Within AM05, the (110) face of Y₃RhPd₂InSn₂ (Amm2, no. 38) (3.6 Å film) (remark: doubtful: it includes the strain energy of another functional's geometry) is found to have a surface energy of 1.37 J/m2.

The (101) surface of NaTlO2 (I41/amd) (12.8 Å film) was studied in r2SCAN+rVV10, where its surface energy equals 0.77 J/m2.

Within PET-MAD-S 1.6 (machine-learned potential), the (101̄0) face of La₃In₂Ge (P3̄m1, no. 164) (9.3 Å film) is found to have a surface energy of 0.91 J/m2.

The (100) face of Au₃Ag₈ (C2/m, no. 12) (8.7 Å film) was studied in r2SCAN+SOC (remark: doubtful: it includes the strain energy of another functional's geometry), where its surface energy equals 1.12 J/m2.

The (101̄0) face of TaMoN₂ (P3̄m1, no. 164) (12.4 Å film) was studied in DFT-PBEsol, where its surface energy equals 2.32 J/m2.

Within DFT (r2SCAN), the (101̄0) face of MgIn₂ (P6̄2m, no. 189) (14.5 Å film) is found to have a surface energy of 0.50 J/m2.

The (100) surface of AlBN2 (P-4m2) (7.0 Å film) was studied in hybrid DFT (HSE06), where its surface energy equals 2.07 J/m2.

Within PET-OMat-S (machine-learned potential), the (110) face of RhPt (I4₁/amd, no. 141) (9.5 Å film) is found to have a surface energy of 2.17 J/m2.

Within SevenNet-l3i5 (machine-learned potential), the (100) face of GaAl₂N₃ (I4̄m2, no. 119) (4.7 Å film) is found to have a surface energy of 2.10 J/m2.

Within r2SCAN+D3(BJ)+SOC, the (001) face of Pt₅Cu₆Zn (Immm, no. 71) (17.1 Å film) (remark: doubtful: it includes the strain energy of another functional's geometry) is found to have a surface energy of 2.46 J/m2.

The (101) face of Zr₄NiBi₂ (I4/mcm, no. 140) (4.6 Å film) was studied in hybrid DFT (HSE06) (remark: doubtful: it includes the strain energy of another functional's geometry), where its surface energy equals 1.25 J/m2.

Within r2SCAN+D3(BJ), the (100) face of Cd₅Se₄Te (I4̄, no. 82) (19.5 Å film) is found to have a surface energy of 0.75 J/m2.

The (101̄1) face of CeTi₂O₆ (P3̄1m, no. 162) (13.0 Å film) was studied in DFT-PBEsol, where its surface energy equals 0.74 J/m2.

The (100) face of tetragonal Heusler FeRh₂Sn (6.1 Å film) was studied in HSE03 (remark: doubtful: it includes the strain energy of another functional's geometry), where its surface energy equals 1.77 J/m2.

The (010) face of Y₂NiP (Amm2, no. 38) (11.6 Å film) was studied in DFT (r2SCAN), where its surface energy equals 1.57 J/m2.

The (110) face of MoRh₄ (I4/m, no. 87) (4.3 Å film) was studied in SevenNet-l3i5 (machine-learned potential), where its surface energy equals 2.19 J/m2.

The (010) face of LaPdGa₂Si (Imm2, no. 44) (12.6 Å film) was studied in r2SCAN+SOC, where its surface energy equals 1.17 J/m2.

The (110) surface of MoAs2 (C2/m) (12.1 Å film) was studied in r2SCAN+SOC (remark: doubtful: it includes the strain energy of another functional's geometry), where its surface energy equals 1.12 J/m2.

Within DFT (LDA), the (010) face of Ba₃MgGe₂ (Ibam, no. 72) (15.3 Å film) (remark: doubtful: it includes the strain energy of another functional's geometry) is found to have a surface energy of 0.47 J/m2.

The (112̄0) face of Ba₂Ga₃Si (P6̄m2, no. 187) (4.3 Å film) was studied in BLYP (remark: doubtful: it includes the strain energy of another functional's geometry), where its surface energy equals 0.49 J/m2.

Within DFT (LDA), the (112̄0) face of IrAg₂CuAl₄ (P3m1, no. 156) (10.5 Å film) (remark: doubtful: it includes the strain energy of another functional's geometry) is found to have a surface energy of 1.55 J/m2.

Within PET-MAD-S 1.6 (machine-learned potential), the (101) face of Nb₄VIr₅ (P4/mmm, no. 123) (11.2 Å film) is found to have a surface energy of 2.97 J/m2.

Within DFT (r2SCAN), the (101) face of YSeF (yttrium fluoroselenide) (P4/nmm, no. 129) (10.1 Å film) is found to have a surface energy of 0.85 J/m2.

Within CHGNet 0.3.0 (machine-learned potential), the (100) surface of FeCo4Ni8 (C2/m) (11.6 Å film) is found to have a surface energy of 1.94 J/m2.